| crystal | space group | case | functional | remark | result |
|---|---|---|---|---|---|
| P substituting for the Si of a Si dangling bond with three N back-bonds near the interface of Si3N4 on the polar faces of Al0.25Ga0.75N | - | 1.0 Å inside the a-Si3N4 layer, measured from interface 2 with the N-face (000-1) of Al0.25Ga0.75N | HISS | one site in one model; a metastable level in HSE06; the defect moves or rebonds away from this site; the same calculation in HSE06 missed its lab check | (+2/+1) charge transition level above the VBM of Al0.25Ga0.75N 2.43 eV |
| SiC | P63mc | boron on the silicon sublattice at the Si core of a vacancy-type Frank partial, polytype 4H, Burgers vector b = 1/4[0001], line sense ⟨11-20⟩, fault lying in (0001), best core structure located, defects 12.3 Å apart along the core | dielectric-dependent r²SCAN hybrid on r²SCAN geometries | the same calculation in r2SCAN missed its lab check in Si | defect–dislocation binding energy at midgap EF, q = +1 at the core and q = -1 in the bulk, positive for attraction 1.28 eV |